First-principles data

- Pb6HgCl12 (R-3): r2SCAN+rVV10 occupied Cl 3p band centre relative to the VBM -2.70 eV
- Mg₂In₃VS₈ (R3̄m, rhombohedral): r2SCAN meta-GGA occupied S 3p band centre relative to the VBM -2.49 eV
- Cs₂SnSe₃ (C2/m, monoclinic): r2SCAN+rVV10 occupied Se 4p band centre relative to the VBM -1.13 eV
- Rb2Pd3ThS6 (Fmmm): r2SCAN+rVV10 occupied Th 5f band centre relative to the VBM -1.50 eV, number of electrons in occupied 3p states per S atom 4.6, occupied S 3p band centre relative to the VBM -2.45 eV
- La₇IrI₁₂ (R3̄, rhombohedral): r2SCAN+rVV10 occupied I 5p band centre relative to the VBM -4.25 eV
- K₃BAs₂ (C2/c, monoclinic): r2SCAN+rVV10 occupied As 4p band centre relative to the VBM -1.64 eV
- In₂Se₂S (I4₁md, tetragonal): r2SCAN+rVV10 occupied S 3p band centre relative to the VBM -1.69 eV
- Sr₃GaAs₃ (Pnma, orthorhombic): r2SCAN+rVV10 occupied As 4p band centre relative to the VBM -1.51 eV
- rubidium hexabromouranate(V) (R3̄, rhombohedral): r2SCAN+rVV10 occupied Br 4p band centre relative to the VBM -1.72 eV
- Tl₃AcBi₂Te₆ (C2/m, monoclinic): r2SCAN+rVV10 occupied Te 5p band centre relative to the VBM -1.98 eV
- Cu2MgSnSe4 (I-42m): r2SCAN meta-GGA occupied Se 4p band centre relative to the VBM -3.57 eV
- KSc₃Te₅ (C2/m, monoclinic): r2SCAN+rVV10 occupied Te 5p band centre relative to the VBM -2.34 eV
- AgIn₃Se₅ (P1, triclinic): r2SCAN+rVV10 occupied Se 4p band centre relative to the VBM -2.51 eV
- ZnGa₂Te₂Se₂ (C2, monoclinic): r2SCAN+rVV10 occupied Te 5s band centre relative to the VBM -10.93 eV, number of electrons in occupied 5p states per Te atom 4.4, occupied Te 5p band centre relative to the VBM -2.42 eV, number of electrons in occupied 4p states per Se atom 4.6, occupied Se 4p band centre relative to the VBM -2.93 eV
- K₂SnTeSe₂ (P1̄, triclinic): r2SCAN+rVV10 occupied Te 5s band centre relative to the VBM -10.38 eV, number of electrons in occupied 5p states per Te atom 4.5, occupied Te 5p band centre relative to the VBM -1.78 eV, number of electrons in occupied 4p states per Se atom 4.9, occupied Se 4p band centre relative to the VBM -1.21 eV
- LiBa₃US₆ (R3̄c, rhombohedral): r2SCAN+rVV10 occupied S 3p band centre relative to the VBM -1.92 eV
- K2LaCl5 (Pnma): r2SCAN+rVV10 occupied Cl 3p band centre relative to the VBM -1.07 eV
- Mg₂Ga₂SeS₄ (P3̄m1, trigonal): r2SCAN+rVV10 occupied S 3p band centre relative to the VBM -3.44 eV
- potassium thioantimonate (I4̄3m, cubic): r2SCAN+rVV10 occupied S 3p band centre relative to the VBM -1.18 eV
- NpH₂Br (R3̄m, rhombohedral): r2SCAN+rVV10 occupied Br 4p band centre relative to the VBM -3.70 eV
- Cs₂SnS₂ (P2₁/c, monoclinic): r2SCAN+rVV10 occupied S 3p band centre relative to the VBM -1.93 eV
- Al₂BiAs (I4̄2d, tetragonal): r2SCAN+rVV10 occupied As 4s band centre relative to the VBM -11.28 eV, number of electrons in occupied 4p states per As atom 3.9, occupied As 4p band centre relative to the VBM -3.21 eV
- Cd₂Ge₂AsP₃ (C2, monoclinic): r2SCAN meta-GGA occupied As 4s band centre relative to the VBM -10.73 eV, number of electrons in occupied 4p states per As atom 3.9, occupied As 4p band centre relative to the VBM -2.60 eV, number of electrons in occupied 3p states per P atom 4.0, occupied P 3p band centre relative to the VBM -2.93 eV
- Fr₂PbI₂Cl₂ (I4/mmm, tetragonal): r2SCAN+rVV10 occupied Cl 3p band centre relative to the VBM -2.67 eV
- CsNpVBr₆ (P312, trigonal): r2SCAN+U occupied V 3d band centre relative to the VBM -0.78 eV, number of electrons in occupied 4p states per Br atom 5.5, occupied Br 4p band centre relative to the VBM -2.66 eV
- Rb₂SiTeSe₂ (C2/m, monoclinic): r2SCAN+rVV10 occupied Te 5p band centre relative to the VBM -1.07 eV, number of electrons in occupied 4p states per Se atom 4.8, occupied Se 4p band centre relative to the VBM -2.15 eV
- NaLa₆OsI₁₂ (R3̄, rhombohedral): r2SCAN+rVV10 occupied I 5p band centre relative to the VBM -3.31 eV
- K4SnSe4 (Pnma): r2SCAN+rVV10 occupied Se 4p band centre relative to the VBM -1.05 eV
- Tl₄HgBr₆ (P4/mnc, tetragonal): r2SCAN+rVV10 occupied Br 4p band centre relative to the VBM -1.84 eV
- AgGaTeSe (I2₁2₁2₁, orthorhombic): r2SCAN+rVV10 occupied Te 5s band centre relative to the VBM -11.23 eV, number of electrons in occupied 5p states per Te atom 4.4, occupied Te 5p band centre relative to the VBM -2.61 eV, number of electrons in occupied 4p states per Se atom 4.6, occupied Se 4p band centre relative to the VBM -3.09 eV
- SrLaAgTe3 (Cmcm): r2SCAN+rVV10 occupied Te 5s band centre relative to the VBM -10.50 eV, number of electrons in occupied 5p states per Te atom 4.9, occupied Te 5p band centre relative to the VBM -1.98 eV
- RbPuGeSe₄ (P1̄, triclinic): r2SCAN+rVV10 occupied Ge 4s band centre relative to the VBM -9.93 eV, number of electrons in occupied 4p states per Ge atom 2.3, number of electrons in occupied 4p states per Se atom 4.5, occupied Se 4p band centre relative to the VBM -2.47 eV